DFT results

When 2D NbOBr$_{2}$ (monolayer, NbOI$_{2}$ prototype) (at +4% strain along the halogen-bridged axis with the other axis held, relaxed from a polar start) is calculated with GGA-PBEsol (remark: not checked against measurements), the 2D stress along the metal-oxygen chain axis (positive if tensile) is 0.24 N/m and the 2D stress along the halogen-bridged axis (positive if tensile) is 2.46 N/m.